compound, symmetry, system, method, remark, "line resistivity at 295 K (5 nm CD, aspect ratio 1) [μΩ-cm]", "line resistivity at 295 K (10 nm CD, aspect ratio 1) [μΩ-cm]", "line resistivity at 295 K (20 nm CD, aspect ratio 1) [μΩ-cm]"
Ni2In3, P-3m1, "(0001) top surface, current in that plane and perpendicular to [11-20], single crystal with fully diffuse surfaces", r2SCAN + a Boltzmann size-effect model, not checked against measurements; its bulk resistivity comes from a calculation that missed its lab check, 28.4, 17.4, 11.8